Simulation summary

compound & symmetry & system & functional & remark & result \\
\hline
Ba6ScPbO2 & P4/mmm & P4/mmm order with 33% unlike pairs & PET-OMat-S (machine-learned potential) & - & energy difference ΔE with respect to the Fm$\bar{3}$m ordered configuration -9.531 meV atom⁻¹ \\
AgCo$_{2}$Nb & P4/mmm & ordered P4/mmm structure with 33% unlike-atom pairs & AM05 & doubtful: it includes the strain energy of another functional's geometry & energy difference ΔE with respect to the Fm$\bar{3}$m ordered configuration -38.80 meV atom⁻¹ \\
BiPd$_{2}$Y & P4/mmm & ordered P4/mmm structure with 33% unlike-atom pairs & RPA@r2SCAN & - & energy difference ΔE with respect to the Fm$\bar{3}$m ordered configuration 138.8 meV atom⁻¹ \\
Cs2AgBiCl6 & P4/mmm & P4/mmm order with 33% unlike pairs & PBEsol & - & energy difference ΔE with respect to the Fm$\bar{3}$m ordered configuration 56.77 meV atom⁻¹ \\
GaAlSr$_{6}$O$_{2}$ & P4/mmm & ordered P4/mmm structure with 33% unlike-atom pairs & HSE06 & doubtful: it includes the strain energy of another functional's geometry & energy difference ΔE with respect to the Fm$\bar{3}$m ordered configuration -0.181 meV atom⁻¹ \\
TiHfPb$_{2}$O$_{6}$ & P4/mmm & ordered P4/mmm structure with 67% unlike-atom pairs & PBEsol+U & doubtful: it includes the strain energy of another functional's geometry & energy difference ΔE with respect to the Fm$\bar{3}$m ordered configuration 8.168 meV atom⁻¹ \\
InAlPt$_{6}$ & P4/mmm & ordered P4/mmm structure with 33% unlike-atom pairs & RPA@r2SCAN & - & energy difference ΔE with respect to the Fm$\bar{3}$m ordered configuration -20.24 meV atom⁻¹ \\
Ti2MnFe & Pm-3m & - & LDA & doubtful & energy difference ΔE with respect to the Fm$\bar{3}$m ordered configuration -0.186 meV atom⁻¹; Poisson's ratio (Voigt–Reuss–Hill average) 0.320; v$_{L}$ (polycrystal) 6.918 km/s; shear sound speed (polycrystalline) 3.561 km/s; Debye temperature Θ$_{D}$ from the average sound velocity 516.7 K \\
Ba2InBiO6 & P4/mmm & P4/mmm order with 33% unlike pairs & r2SCAN & - & energy difference ΔE with respect to the Fm$\bar{3}$m ordered configuration 29.76 meV atom⁻¹ \\
ZnCdCs$_{2}$F$_{6}$ & P4/mmm & ordered P4/mmm structure with 33% unlike-atom pairs & LDA & doubtful: it includes the strain energy of another functional's geometry & energy difference ΔE with respect to the Fm$\bar{3}$m ordered configuration 16.34 meV atom⁻¹ \\
ZrMgF$_{6}$ & P4/mmm & ordered P4/mmm structure with 33% unlike-atom pairs & AM05 & doubtful: it includes the strain energy of another functional's geometry & energy difference ΔE with respect to the Fm$\bar{3}$m ordered configuration 273.7 meV atom⁻¹ \\
Cs2LiLuI6 & P4/mmm & P4/mmm order with 67% unlike pairs & HSE06 & - & energy difference ΔE with respect to the Fm$\bar{3}$m ordered configuration 28.32 meV atom⁻¹ \\
NbHfPb$_{2}$O$_{6}$ & P4/mmm & ordered P4/mmm structure with 67% unlike-atom pairs & HSE06 & doubtful: it includes the strain energy of another functional's geometry & energy difference ΔE with respect to the Fm$\bar{3}$m ordered configuration 3.170 meV atom⁻¹ \\
MoMgBa$_{2}$O$_{6}$ & P4/mmm & ordered P4/mmm structure with 67% unlike-atom pairs & LDA & doubtful: it includes the strain energy of another functional's geometry & energy difference ΔE with respect to the Fm$\bar{3}$m ordered configuration 83.56 meV atom⁻¹ \\
ZrK$_{2}$PoO$_{6}$ & P4/mmm & ordered P4/mmm structure with 33% unlike-atom pairs & RPA@r2SCAN & - & energy difference ΔE with respect to the Fm$\bar{3}$m ordered configuration 91.84 meV atom⁻¹ \\
Ni$_{2}$ZrMg & P4/mmm & ordered P4/mmm structure with 33% unlike-atom pairs & RPA@r2SCAN & - & energy difference ΔE with respect to the Fm$\bar{3}$m ordered configuration 32.57 meV atom⁻¹ \\
HfScIr2 & Pm-3m & - & MS-B86bl & doubtful: it includes the strain energy of another functional's geometry & energy difference ΔE with respect to the Fm$\bar{3}$m ordered configuration 0.940 meV atom⁻¹ \\
MgSnF6 & P4/mmm & P4/mmm order with 67% unlike pairs & LDA & doubtful: it includes the strain energy of another functional's geometry & energy difference ΔE with respect to the Fm$\bar{3}$m ordered configuration 91.11 meV atom⁻¹ \\
NbAlSr$_{2}$O$_{6}$ & P4/mmm & ordered P4/mmm structure with 67% unlike-atom pairs & PBEsol & - & energy difference ΔE with respect to the Fm$\bar{3}$m ordered configuration 42.55 meV atom⁻¹ \\
NiPtFe$_{6}$ & P4/mmm & ordered P4/mmm structure with 33% unlike-atom pairs & PBEsol+SOC & doubtful: the cells may differ in a second way, such as a distortion that only some of them made, so their differences needn't come from the stated change & energy difference ΔE with respect to the Fm$\bar{3}$m ordered configuration -15.23 meV atom⁻¹ \\
AlZnIr$_{2}$ & P4/mmm & - & PBEsol & - & energy difference ΔE with respect to the Fm$\bar{3}$m ordered configuration 15.36 meV atom⁻¹ \\
Al$_{2}$CoRh & P4/mmm & ordered P4/mmm structure with 33% unlike-atom pairs & RPA@r2SCAN & doubtful: it includes the strain energy of another functional's geometry & energy difference ΔE with respect to the Fm$\bar{3}$m ordered configuration -37.74 meV atom⁻¹ \\
RuScSr$_{2}$O$_{6}$ & P4/mmm & ordered P4/mmm structure with 33% unlike-atom pairs & SevenNet-0 (machine-learned potential) & - & energy difference ΔE with respect to the Fm$\bar{3}$m ordered configuration 88.97 meV atom⁻¹ \\
GaCo$_{2}$V & P4/mmm & ordered P4/mmm structure with 67% unlike-atom pairs & PET-OMat-S (machine-learned potential) & - & energy difference ΔE with respect to the Fm$\bar{3}$m ordered configuration 115.0 meV atom⁻¹ \\